Relaxed structures from a DFT study of MoBr4 adsorbed on Si-terminated Mo3Si(110) precovered with 17.7 Mo per nm²

They can include metastable forms and reference structures, such as a clean host or a free molecule. Learned potentials proposed many of the starting structures, and made any amorphous part.

A slab (Br4Mo73Si24), relaxed in rev-vdW-DF2 with the first 32 atoms held:
101
Lattice="11.9807 0 0 -3.9936 11.2955 0 0 0 25" pbc="T T F"
Si 5.99 0 6
Si 9.984 1.412 6
Si 1.997 2.824 6
Si 5.99 4.236 6
Si -1.997 5.648 6
Si 1.997 7.06 6
Si 5.99 8.472 6
Si -1.997 9.884 6
Mo 0.499 0.706 6.865
Mo 3.494 0.706 6.865
Mo -0.499 3.53 6.865
Mo 8.486 3.53 6.865
Mo 4.493 6.354 6.865
Mo 7.488 6.354 6.865
Mo 0.499 9.178 6.865
Mo 3.494 9.178 6.865
Mo 7.987 0.706 7.729
Mo 5.99 2.118 7.729
Mo 3.994 3.53 7.729
Mo 1.997 4.942 7.729
Mo 0 6.354 7.729
Mo -1.997 7.766 7.729
Mo 7.987 9.178 7.729
Mo 5.99 10.589 7.729
Mo 1.498 2.118 8.594
Mo 10.483 2.118 8.594
Mo 6.489 4.942 8.594
Mo 9.485 4.942 8.594
Mo 2.496 7.766 8.594
Mo 5.491 7.766 8.594
Mo -1.498 10.589 8.594
Mo 1.498 10.589 8.594
Si 0.007 0.009 9.43
Si 3.987 1.41 9.434
Si 7.996 2.837 9.425
Si -0.007 4.225 9.425
Si 4.002 5.658 9.434
Si 7.981 7.051 9.438
Si 0.008 8.478 9.431
Si 3.985 9.868 9.427
Mo 6.506 0.729 10.317
Mo 9.462 0.671 10.32
Mo 5.474 3.508 10.332
Mo 2.516 3.563 10.327
Mo 1.474 6.321 10.326
Mo -1.473 6.382 10.328
Mo -2.506 9.15 10.329
Mo 6.507 9.209 10.319
Mo 2.002 0.713 11.172
Mo 0.003 2.12 11.177
Mo 9.991 3.53 11.176
Mo 7.989 4.937 11.182
Mo 5.99 6.357 11.186
Mo 3.986 7.764 11.187
Mo 1.995 9.176 11.181
Mo 0.002 10.598 11.169
Mo 7.513 2.14 12.024
Mo 0.468 4.897 12.049
Mo 4.454 10.541 12.04
Mo 7.53 10.632 12.047
Mo 4.46 2.088 12.063
Mo 3.525 4.974 12.066
Mo 8.457 7.733 12.052
Mo -0.466 7.822 12.065
Si 10.014 1.405 12.85
Si 5.976 8.47 12.847
Si 2.003 2.793 12.883
Si 6.008 4.28 12.894
Si 9.967 5.63 12.866
Si 1.993 7.079 12.863
Si -1.975 9.91 12.862
Si 1.945 11.263 12.881
Mo 8.529 3.538 13.845
Mo 3.432 0.66 13.941
Mo 0.547 0.751 13.927
Mo -0.53 3.464 13.895
Mo 7.447 6.32 13.909
Mo 4.528 6.428 13.886
Mo 3.427 9.137 13.912
Mo 0.504 9.246 13.965
Mo 6.034 2.113 14.446
Mo 8.015 0.684 14.452
Mo 1.964 4.951 14.455
Mo -0.024 6.351 14.474
Mo -1.997 7.74 14.467
Mo 7.983 9.189 14.462
Mo 5.983 10.574 14.458
Mo 4.002 3.577 14.577
Mo 10.368 1.944 15.376
Mo 6.568 4.623 15.433
Mo 9.499 5.063 15.376
Mo 2.32 7.609 15.372
Mo 5.569 7.98 15.35
Mo 1.584 2.411 15.473
Mo -1.754 10.217 15.48
Mo 1.723 10.91 15.496
Mo 3.924 1.43 16.294
Br 4.7 4.111 17.162
Br -1.911 9.735 17.867
Br 5.46 0.039 17.991
Br 1.857 2.11 17.969

A slab (Br4Mo73Si24), relaxed in rev-vdW-DF2 with the first 32 atoms held:
101
Lattice="11.9807 0 0 -3.9936 11.2955 0 0 0 25" pbc="T T F"
Si 5.99 0 6
Si 9.984 1.412 6
Si 1.997 2.824 6
Si 5.99 4.236 6
Si -1.997 5.648 6
Si 1.997 7.06 6
Si 5.99 8.472 6
Si -1.997 9.884 6
Mo 0.499 0.706 6.865
Mo 3.494 0.706 6.865
Mo -0.499 3.53 6.865
Mo 8.486 3.53 6.865
Mo 4.493 6.354 6.865
Mo 7.488 6.354 6.865
Mo 0.499 9.178 6.865
Mo 3.494 9.178 6.865
Mo 7.987 0.706 7.729
Mo 5.99 2.118 7.729
Mo 3.994 3.53 7.729
Mo 1.997 4.942 7.729
Mo 0 6.354 7.729
Mo -1.997 7.766 7.729
Mo 7.987 9.178 7.729
Mo 5.99 10.589 7.729
Mo 1.498 2.118 8.594
Mo 10.483 2.118 8.594
Mo 6.489 4.942 8.594
Mo 9.485 4.942 8.594
Mo 2.496 7.766 8.594
Mo 5.491 7.766 8.594
Mo -1.498 10.589 8.594
Mo 1.498 10.589 8.594
Si 0.005 0.02 9.433
Si 3.986 1.401 9.44
Si 7.995 2.834 9.44
Si -0.005 4.216 9.433
Si 4.005 5.659 9.433
Si 7.975 7.049 9.426
Si 0.012 8.482 9.426
Si 3.982 9.873 9.433
Mo 6.504 0.732 10.333
Mo 9.459 0.675 10.324
Mo 5.477 3.503 10.333
Mo 2.522 3.561 10.324
Mo 1.479 6.314 10.317
Mo -1.479 6.369 10.315
Mo -2.515 9.163 10.315
Mo 6.508 9.217 10.317
Mo 1.996 0.703 11.196
Mo 0 2.118 11.201
Mo 9.985 3.533 11.195
Mo 7.995 4.953 11.185
Mo 5.992 6.358 11.183
Mo 3.994 7.766 11.19
Mo 1.996 9.173 11.182
Mo -0.007 10.579 11.185
Mo -0.479 7.761 12.017
Mo 8.466 7.771 12.017
Mo 4.466 2.077 12.058
Mo 7.515 2.159 12.058
Mo 0.474 4.902 12.055
Mo 3.536 4.982 12.055
Mo 4.451 10.549 12.055
Mo 7.513 10.63 12.056
Si 9.981 1.414 12.86
Si 2 2.822 12.86
Si 6.011 4.244 12.885
Si 9.98 5.588 12.921
Si 2.002 7.051 12.866
Si 5.986 8.48 12.866
Si -1.993 9.943 12.921
Si 1.976 11.287 12.885
Mo 7.467 6.351 13.815
Mo 0.52 9.18 13.815
Mo 3.479 0.699 13.923
Mo 0.53 0.761 13.914
Mo -0.53 3.474 13.914
Mo 8.502 3.537 13.923
Mo 4.547 6.402 13.914
Mo 3.44 9.13 13.914
Mo -1.997 7.765 14.416
Mo 7.936 0.688 14.49
Mo 5.99 2.118 14.514
Mo 4.045 3.548 14.49
Mo 2.048 4.935 14.46
Mo 5.939 10.596 14.46
Mo 0.044 6.305 14.572
Mo 7.944 9.227 14.573
Mo 10.29 1.981 15.36
Mo 1.691 2.255 15.36
Mo 6.571 4.868 15.434
Mo 2.428 7.591 15.388
Mo 5.559 7.941 15.387
Mo 1.417 10.663 15.434
Mo 9.505 5.171 15.504
Mo -1.517 10.36 15.505
Mo -1.997 7.765 16.77
Br -0.478 5.699 17.207
Br 8.465 9.831 17.207
Br 7.957 6.01 17.513
Br 0.031 9.522 17.514

A slab (Br4Mo73Si24), relaxed in rev-vdW-DF2 with the first 32 atoms held:
101
Lattice="11.9807 0 0 -3.9936 11.2955 0 0 0 25" pbc="T T F"
Si 5.99 0 6
Si 9.984 1.412 6
Si 1.997 2.824 6
Si 5.99 4.236 6
Si -1.997 5.648 6
Si 1.997 7.06 6
Si 5.99 8.472 6
Si -1.997 9.884 6
Mo 0.499 0.706 6.865
Mo 3.494 0.706 6.865
Mo -0.499 3.53 6.865
Mo 8.486 3.53 6.865
Mo 4.493 6.354 6.865
Mo 7.488 6.354 6.865
Mo 0.499 9.178 6.865
Mo 3.494 9.178 6.865
Mo 7.987 0.706 7.729
Mo 5.99 2.118 7.729
Mo 3.994 3.53 7.729
Mo 1.997 4.942 7.729
Mo 0 6.354 7.729
Mo -1.997 7.766 7.729
Mo 7.987 9.178 7.729
Mo 5.99 10.589 7.729
Mo 1.498 2.118 8.594
Mo 10.483 2.118 8.594
Mo 6.489 4.942 8.594
Mo 9.485 4.942 8.594
Mo 2.496 7.766 8.594
Mo 5.491 7.766 8.594
Mo -1.498 10.589 8.594
Mo 1.498 10.589 8.594
Si 0.011 0.011 9.433
Si 3.982 1.401 9.426
Si 7.999 2.834 9.426
Si -0.012 4.225 9.433
Si 3.999 5.668 9.433
Si 7.979 7.049 9.44
Si 0.008 8.482 9.44
Si 3.988 9.863 9.433
Mo 6.509 0.721 10.315
Mo 9.466 0.666 10.316
Mo 5.472 3.515 10.315
Mo 2.514 3.569 10.316
Mo 1.472 6.322 10.324
Mo -1.484 6.38 10.333
Mo -2.51 9.152 10.333
Mo 6.516 9.209 10.324
Mo 1.998 0.71 11.183
Mo 0 2.118 11.19
Mo 9.983 3.525 11.183
Mo 7.98 4.931 11.185
Mo 5.989 6.35 11.195
Mo 3.994 7.766 11.201
Mo 1.998 9.181 11.195
Mo 0.007 10.6 11.185
Mo 4.472 2.123 12.017
Mo 7.508 2.113 12.017
Mo 0.458 4.901 12.055
Mo 3.519 4.982 12.055
Mo 8.46 7.725 12.058
Mo -0.473 7.806 12.058
Mo 4.468 10.549 12.055
Mo 7.529 10.63 12.055
Si 9.989 1.403 12.866
Si 1.992 2.833 12.866
Si 5.994 4.296 12.92
Si 9.963 5.639 12.885
Si 1.993 7.062 12.86
Si 5.994 8.47 12.86
Si -1.976 9.892 12.885
Si 1.993 11.235 12.92
Mo 3.474 0.704 13.814
Mo 8.507 3.532 13.815
Mo 0.553 0.754 13.915
Mo -0.553 3.482 13.915
Mo 7.472 6.347 13.922
Mo 4.524 6.409 13.914
Mo 3.463 9.122 13.914
Mo 0.515 9.185 13.922
Mo 5.99 2.118 14.415
Mo 1.946 4.949 14.46
Mo -0.052 6.335 14.489
Mo -1.997 7.766 14.514
Mo 8.039 9.197 14.49
Mo 6.041 10.582 14.46
Mo 8.031 0.657 14.571
Mo 3.95 3.579 14.572
Mo 10.413 1.943 15.387
Mo 1.567 2.293 15.387
Mo 9.404 5.015 15.434
Mo 2.302 7.628 15.36
Mo 5.685 7.903 15.36
Mo -1.416 10.516 15.434
Mo 6.471 4.713 15.504
Mo 1.517 10.819 15.504
Mo 5.989 2.118 16.769
Br 7.509 0.053 17.207
Br 4.473 4.185 17.207
Br 3.962 0.364 17.513
Br 8.019 3.87 17.512

A slab (Br4Mo73Si24), relaxed in rev-vdW-DF2 with the first 32 atoms held:
101
Lattice="11.9807 0 0 -3.9936 11.2955 0 0 0 25" pbc="T T F"
Si 5.99 0 6
Si 9.984 1.412 6
Si 1.997 2.824 6
Si 5.99 4.236 6
Si -1.997 5.648 6
Si 1.997 7.06 6
Si 5.99 8.472 6
Si -1.997 9.884 6
Mo 0.499 0.706 6.865
Mo 3.494 0.706 6.865
Mo -0.499 3.53 6.865
Mo 8.486 3.53 6.865
Mo 4.493 6.354 6.865
Mo 7.488 6.354 6.865
Mo 0.499 9.178 6.865
Mo 3.494 9.178 6.865
Mo 7.987 0.706 7.729
Mo 5.99 2.118 7.729
Mo 3.994 3.53 7.729
Mo 1.997 4.942 7.729
Mo 0 6.354 7.729
Mo -1.997 7.766 7.729
Mo 7.987 9.178 7.729
Mo 5.99 10.589 7.729
Mo 1.498 2.118 8.594
Mo 10.483 2.118 8.594
Mo 6.489 4.942 8.594
Mo 9.485 4.942 8.594
Mo 2.496 7.766 8.594
Mo 5.491 7.766 8.594
Mo -1.498 10.589 8.594
Mo 1.498 10.589 8.594
Si 0.009 0.014 9.441
Si 3.986 1.403 9.44
Si 7.985 2.832 9.429
Si -0.008 4.215 9.426
Si 4.003 5.648 9.426
Si 7.974 7.054 9.439
Si 0.004 8.478 9.419
Si 3.99 9.874 9.424
Mo 6.509 0.731 10.324
Mo 9.463 0.683 10.325
Mo 2.514 3.547 10.343
Mo 5.472 3.501 10.33
Mo 1.481 6.324 10.307
Mo -1.477 6.371 10.315
Mo -2.517 9.154 10.327
Mo 6.516 9.224 10.332
Mo 2.003 0.706 11.198
Mo 0.005 2.115 11.192
Mo 9.97 3.515 11.168
Mo 7.98 4.931 11.189
Mo 5.983 6.342 11.193
Mo 4.002 7.758 11.169
Mo 2.001 9.178 11.164
Mo 0.001 10.576 11.156
Mo 0.484 4.905 12.021
Mo 3.524 4.976 12.046
Mo 8.452 7.719 12.038
Mo -0.492 7.791 12.028
Mo 4.47 10.545 12.034
Mo 4.461 2.094 12.085
Mo 7.49 2.15 12.068
Mo 7.548 10.658 12.095
Si 2.001 7.098 12.836
Si 5.993 8.469 12.849
Si 10.003 1.397 12.855
Si 5.977 4.211 12.897
Si 9.949 5.614 12.851
Si -2.012 9.882 12.859
Si 1.984 11.261 12.861
Si 1.981 2.765 12.977
Mo 3.51 0.511 13.822
Mo -0.605 3.481 13.78
Mo 8.457 3.563 13.939
Mo 7.44 6.303 13.893
Mo 4.508 6.408 13.919
Mo 3.485 9.13 13.876
Mo 0.533 9.179 13.894
Mo 0.614 0.807 14.144
Mo 1.985 5.016 14.425
Mo -2.036 7.708 14.447
Mo 7.98 0.666 14.464
Mo -0.024 6.358 14.468
Mo 8.002 9.181 14.483
Mo 6.018 10.612 14.461
Mo 5.956 1.974 14.567
Mo 3.923 3.558 14.562
Mo 5.644 7.943 15.349
Mo 10.237 1.998 15.387
Mo 6.289 4.789 15.358
Mo 9.774 4.999 15.407
Mo 2.332 7.685 15.418
Mo -1.582 10.184 15.46
Mo 1.748 10.582 15.471
Mo 1.036 2.945 15.713
Mo 2.91 1.478 16.007
Br 5.067 2.887 17.028
Br -1 3.443 17.447
Br 2.274 9.108 17.578
Br -1.171 10.927 17.887
